Calculated properties

FeTiO3 in R3m, No. 160 by PBE -> largest on-site spin moment 3.433 μB; vs expt.: FeTiO3 (ilmenite, R-3): ordered moment 4 μB (for Fe)
Bi5SbSe4Te5 in Cm, No. 8, under biaxial strain of -2.4% in the (001) plane by HSE06@PBE -> theoretical band-gap energy 0.50 eV